First-principles data

1. low-density amorphous structure of InGaZnO4 at 4.75 grams per cubic centimetre, Ga atom (bonded to 4 O; 3.84 Å from the defect) at an O vacancy holding one H (charge -1; as H on metal; the missing O was bonded to 3 In; nearest metals In at 2.0 Å, In at 2.2 Å, In at 2.3 Å, Ga at 3.2 Å and Zn at 3.6 Å): r2SCAN meta-GGA (remark: such values missed their lab check; a learned potential made the glass; it may ionize in a larger cell; metals trap two of the electrons, and in HSE06 such forms are almost never as stable as charge +1) ⁷¹Ga quadrupolar coupling constant C_Q -22.7 MHz, asymmetry parameter η of the electric field gradient tensor 0.36